Calculated properties

When tetragonal Sr2Rh4NiBi3 in P-4m2, tetragonal is calculated with DFT (PBEsol), the formation energy from the elements is -0.3 eV/atom.

When Y6Sb5S in C2/m is calculated with DFT (r2SCAN), the formation energy from the elements is -1.5 eV/atom.

When monoclinic Ge2H2Cl4 in P21/c, monoclinic is calculated with r²SCAN+rVV10, the formation energy from the elements is -0.7 eV/atom.

When RuPd3 in Pm-3m is calculated with DFT-LDA (remark: doubtful: it includes the strain energy of another functional's geometry), the formation energy from the elements is 0.2 eV/atom.

When Au2NiIn in I4/mmm is calculated with DFT (PBEsol), the formation energy from the elements is -0.1 eV/atom.

When tetragonal Ba4PBiO in I4mm, tetragonal is calculated with MACE-MPA-0 (machine-learned potential), the formation energy from the elements is -1.5 eV/atom.

When monoclinic ordered Cd0.8Zn0.2Se0.2Te0.8 in Cm, monoclinic is calculated with PET-MAD-S 1.6 (machine-learned potential), the formation energy from the elements is -0.6 eV/atom.

We ran hybrid DFT (HSE06) on rhombohedral Ca2Cu3Ga in R-3m, rhombohedral and found that its formation energy from the elements is -0.2 eV/atom.

When orthorhombic Cd3Be2Se4Te in Imm2, orthorhombic is calculated with hybrid DFT (HSE06), the formation energy from the elements is -0.7 eV/atom.

We ran DFT (r2SCAN) on tetragonal Hf5Pd2 in I4/mmm, tetragonal and found that its formation energy from the elements is -0.3 eV/atom.

When cubic Ti7FeN2 in Fm-3m, cubic is calculated with hybrid DFT (HSE06) (remark: not the ground state; doubtful), the formation energy from the elements is -0.8 eV/atom.

We ran SevenNet-l3i5 (machine-learned potential) on WCo4Cu in F-43m and found that its formation energy from the elements is 0.0 eV/atom.

When tetragonal ordered Ta0.2Nb0.8W in P4/mmm, tetragonal is calculated with PET-MAD-S 1.6 (machine-learned potential), the formation energy from the elements is 0.0 eV/atom.

We ran DFT (r2SCAN) on rhombohedral Cr5Al2CN2 in R-3m, rhombohedral (in the ferromagnetic phase) (remark: doubtful) and found that its formation energy from the elements is -0.4 eV/atom.

When trigonal SnSeO in P3m1, trigonal is calculated with MACE-MPA-0 (machine-learned potential) (remark: doubtful: it includes the strain energy of another functional's geometry), the formation energy from the elements is -0.8 eV/atom.

We ran rSCAN on monoclinic Au4CoSn2S7 in C2, monoclinic (remark: not the ground state; doubtful: it includes the strain energy of another functional's geometry) and found that its formation energy from the elements is -0.2 eV/atom.

When orthorhombic CrV2CN2 in Fmmm, orthorhombic is calculated with PET-OMat-S (machine-learned potential), the formation energy from the elements is -0.7 eV/atom.

We ran DFT (r2SCAN) on tetragonal TiFeNi2 in I4/mmm, tetragonal (remark: doubtful) and found that its formation energy from the elements is -0.3 eV/atom.

When tetragonal Hf4MoSi3 in I4/mcm, tetragonal is calculated with DFT (PBEsol), the formation energy from the elements is -0.8 eV/atom.

We ran hybrid DFT (HSE06) on orthorhombic Ta2W6NbMo in Amm2, orthorhombic (remark: doubtful: it includes the strain energy of another functional's geometry) and found that its formation energy from the elements is -0.1 eV/atom.

When tetragonal Nb4Ag in I4/m, tetragonal is calculated with SevenNet-l3i5 (machine-learned potential), the formation energy from the elements is 0.2 eV/atom.

When Pd5Ag2S in I4mm is calculated with PET-OMat-S (machine-learned potential), the formation energy from the elements is -0.1 eV/atom.

We ran DFT (r2SCAN) on monoclinic B3AlN2As2 in Pm, monoclinic and found that its formation energy from the elements is -0.3 eV/atom.

We ran r²SCAN+D3(BJ) on triclinic C6H17BiN2O5 in P-1, triclinic and found that its formation energy from the elements is -0.4 eV/atom.